1T-PdSe2 (P-3m1), wavelength: 633, thickness: 10 / r²SCAN / mean absorption cross section per unit volume of a small sphere in water at wavelengths from 700 to 1350 nm 3.3 μm² per μm³ / avg. imaginary dielectric constant from band-to-band transitions (800–2500 nm) 51.2
Lu2In3Sn3 (R-3m, no. 166) / r2SCAN+rVV10 / mean absorption cross section per unit volume of a small sphere in water at wavelengths from 700 to 1350 nm 2.5 μm² per μm³ / mean absorption cross section per unit volume of a small sphere in water at wavelengths from 400 to 700 nm 11.9 μm² per μm³
Y3C2 (P-3m1) / r2SCAN+rVV10 / mean absorption cross section per unit volume of a small sphere in water at wavelengths from 700 to 1350 nm 5.5 μm² per μm³ / mean absorption cross section per unit volume of a small sphere in water at wavelengths from 400 to 700 nm 16.6 μm² per μm³
YThSe2 (R-3m, no. 166) / r²SCAN / mean absorption cross section per unit volume of a small sphere in water at wavelengths from 700 to 1350 nm 5.4 μm² per μm³ / mean absorption cross section per unit volume of a small sphere in water at wavelengths from 400 to 700 nm 43.8 μm² per μm³
YReC (P42/mmc) / r2SCAN+rVV10 / mean absorption cross section per unit volume of a small sphere in water at wavelengths from 700 to 1350 nm 4.0 μm² per μm³ / mean absorption cross section per unit volume of a small sphere in water at wavelengths from 400 to 700 nm 21.0 μm² per μm³
LuMgRh2 (Fm-3m) / r2SCAN+rVV10 / mean absorption cross section per unit volume of a small sphere in water at wavelengths from 700 to 1350 nm 4.4 μm² per μm³ / mean absorption cross section per unit volume of a small sphere in water at wavelengths from 400 to 700 nm 25.3 μm² per μm³
NaIrSn4 (I4/mcm, no. 140) / r²SCAN / mean absorption cross section per unit volume of a small sphere in water at wavelengths from 700 to 1350 nm 4.4 μm² per μm³ / mean absorption cross section per unit volume of a small sphere in water at wavelengths from 400 to 700 nm 14.3 μm² per μm³
TiReMn (P-3m1, no. 164) / r²SCAN / mean absorption cross section per unit volume of a small sphere in water at wavelengths from 700 to 1350 nm 2.0 μm² per μm³ / mean absorption cross section per unit volume of a small sphere in water at wavelengths from 400 to 700 nm 7.4 μm² per μm³
V2Ni (I4/mcm, no. 140) / r²SCAN / mean absorption cross section per unit volume of a small sphere in water at wavelengths from 700 to 1350 nm 3.1 μm² per μm³ / mean absorption cross section per unit volume of a small sphere in water at wavelengths from 400 to 700 nm 9.0 μm² per μm³
Heusler LuPd2In / r²SCAN / mean absorption cross section per unit volume of a small sphere in water at wavelengths from 700 to 1350 nm 3.7 μm² per μm³ / mean absorption cross section per unit volume of a small sphere in water at wavelengths from 400 to 700 nm 34.8 μm² per μm³
PdTe4Se3 (R-3m, no. 166) / r2SCAN+rVV10 / mean absorption cross section per unit volume of a small sphere in water at wavelengths from 700 to 1350 nm 1.6 μm² per μm³ / mean absorption cross section per unit volume of a small sphere in water at wavelengths from 400 to 700 nm 6.9 μm² per μm³
Nb3Sb (Pm-3n, no. 223) / r²SCAN / mean absorption cross section per unit volume of a small sphere in water at wavelengths from 700 to 1350 nm 3.6 μm² per μm³ / mean absorption cross section per unit volume of a small sphere in water at wavelengths from 400 to 700 nm 9.9 μm² per μm³
ScZrSi3 (Pmmn, no. 59) / r²SCAN / mean absorption cross section per unit volume of a small sphere in water at wavelengths from 700 to 1350 nm 5.3 μm² per μm³ / mean absorption cross section per unit volume of a small sphere in water at wavelengths from 400 to 700 nm 11.5 μm² per μm³
half-Heusler CuCdSb / r2SCAN+rVV10 / mean absorption cross section per unit volume of a small sphere in water at wavelengths from 700 to 1350 nm 5.0 μm² per μm³ / mean absorption cross section per unit volume of a small sphere in water at wavelengths from 400 to 700 nm 7.1 μm² per μm³
LuNi (Pnma, no. 62) / r²SCAN / mean absorption cross section per unit volume of a small sphere in water at wavelengths from 700 to 1350 nm 4.8 μm² per μm³ / mean absorption cross section per unit volume of a small sphere in water at wavelengths from 400 to 700 nm 16.9 μm² per μm³
BaSrMg2Rh (Pmmn, no. 59) / r²SCAN / mean absorption cross section per unit volume of a small sphere in water at wavelengths from 700 to 1350 nm 7.7 μm² per μm³ / mean absorption cross section per unit volume of a small sphere in water at wavelengths from 400 to 700 nm 33.5 μm² per μm³
YNiIn2 (Cmcm, no. 63) / r²SCAN / mean absorption cross section per unit volume of a small sphere in water at wavelengths from 700 to 1350 nm 5.3 μm² per μm³ / mean absorption cross section per unit volume of a small sphere in water at wavelengths from 400 to 700 nm 15.5 μm² per μm³
L10 NiZn / r²SCAN / mean absorption cross section per unit volume of a small sphere in water at wavelengths from 700 to 1350 nm 5.2 μm² per μm³ / mean absorption cross section per unit volume of a small sphere in water at wavelengths from 400 to 700 nm 25.7 μm² per μm³
Mg2Ru2Ge (I4/mmm, no. 139) / r²SCAN / mean absorption cross section per unit volume of a small sphere in water at wavelengths from 700 to 1350 nm 9.0 μm² per μm³ / mean absorption cross section per unit volume of a small sphere in water at wavelengths from 400 to 700 nm 14.6 μm² per μm³
Nb2In7C (R-3m, no. 166) / r²SCAN / mean absorption cross section per unit volume of a small sphere in water at wavelengths from 700 to 1350 nm 1.8 μm² per μm³ / mean absorption cross section per unit volume of a small sphere in water at wavelengths from 400 to 700 nm 7.0 μm² per μm³
Na3RhSi (P4/nmm, no. 129) / r²SCAN / mean absorption cross section per unit volume of a small sphere in water at wavelengths from 700 to 1350 nm 9.0 μm² per μm³ / mean absorption cross section per unit volume of a small sphere in water at wavelengths from 400 to 700 nm 48.8 μm² per μm³
Nb2Pd (Fmmm, no. 69), wavelength: 633, thickness: 10 / PBEsol / mean absorption cross section per unit volume of a small sphere in water at wavelengths from 700 to 1350 nm 3.1 μm² per μm³ / avg. imaginary dielectric constant from band-to-band transitions (800–2500 nm) 50.9
LuPdGa2 (Cmcm, no. 63) / r²SCAN / mean absorption cross section per unit volume of a small sphere in water at wavelengths from 700 to 1350 nm 5.6 μm² per μm³ / mean absorption cross section per unit volume of a small sphere in water at wavelengths from 400 to 700 nm 17.4 μm² per μm³
BaPtGa (P213) / r²SCAN / mean absorption cross section per unit volume of a small sphere in water at wavelengths from 700 to 1350 nm 9.2 μm² per μm³ / mean absorption cross section per unit volume of a small sphere in water at wavelengths from 400 to 700 nm 17.3 μm² per μm³